{"formula": "TaP (tantalum phosphide)", "sg": "I41md, No. 109", "case": "biaxial ε∥ = +1.5%, (100) plane", "xc": "r2SCAN", "remark": "doubtful: two programs disagree under PBEsol", "extinction coefficient at 589 nm": 2.218}